Simulation summary

Rb2HfMoN4 (space group I-4) was studied in HSE06, where its computed least direct gap equals 3.04 eV, its computed band gap with spin-orbit coupling equals 2.90 eV and its computed least direct gap with spin-orbit coupling equals 3.02 eV.
Within HSE06, HgBeS2 (space group P-4m2) is found to have a computed least direct gap of 2.08 eV, a computed band gap with spin-orbit coupling of 2.08 eV and a computed least direct gap with spin-orbit coupling of 2.08 eV.
SrAl2Se4 (space group Cccm) was studied in GW (G0W0 from r2SCAN), where its computed least direct gap equals 4.83 eV, its quasiparticle weight at valence top equals 0.79, its quasiparticle weight at conduction bottom equals 0.82, its computed band gap with spin-orbit coupling equals 4.75 eV and its computed least direct gap with spin-orbit coupling equals 4.75 eV.
LiVO2F2 (space group P2_1/m) was studied in HSE06, where its computed least direct gap equals 3.99 eV and its computed band gap with spin-orbit coupling equals 3.53 eV.
Rb2HgSiTe4 (space group I-42m) was studied in HSE06, where its computed least direct gap equals 1.72 eV, its computed band gap with spin-orbit coupling equals 1.28 eV and its computed least direct gap with spin-orbit coupling equals 1.63 eV.
Zr2(PO4)2(SO4) (space group Pc) was studied in HSE06, where its computed least direct gap equals 6.26 eV and its computed band gap with spin-orbit coupling equals 6.22 eV.
Within r2SCAN+rVV10, CuAsO4 (space group C2/m) is found to have a computed least direct gap of 1.24 eV.
Within HSE06, Sn2P2O7 (space group P-1) is found to have a computed least direct gap of 3.75 eV, a computed band gap with spin-orbit coupling of 3.74 eV and a computed least direct gap with spin-orbit coupling of 3.74 eV.